First-principles data

Q: What does LDA give for GaMn$_2$O$_6$V (R3, rhombohedral)?
A: The density of states within about 0.2 eV of the Fermi energy is 0.438 states/eV per atom, the spin polarization near the Fermi level is 83.52 % and the maximum site-projected spin moment is 4.006 μ_B.

Task: estimate the r2SCAN+SOC result for TaAsSe (Immm) (on the lattice of TaAsTe).
Answer: calculated electronic band gap 0.00 eV